DFT results

| Crystal | Space group | Case | Theory | Result |
|---|---|---|---|---|
| AgMnInTe3 | P1 | - | DSH | computed widest gap near the Fermi level 1.382 eV; computed gap between filled and empty levels 1.382 eV; largest spin moment on one atom 4.718 μB |
| Ca2SnBi4 | I4/mmm | neutral Ca vacancy, 28-atom cell | SOGGA | density of states within about 0.4 eV of the Fermi level 0.509 states/eV per atom |